Simulation summary

- Ru substituting for Cu at the Σ5 (210)[001] symmetric tilt grain boundary in fcc Cu, one Ru atom per 0.14 nm² of boundary, pulled along its normal at 0 K with the lateral lattice held, 30-site bicrystal 3.6 Å across at its narrowest with boundaries 12 Å apart: r2SCAN mean lateral stress at the peak normal stress (tension positive) 17.1 GPa, τb at peak σn 0.0 GPa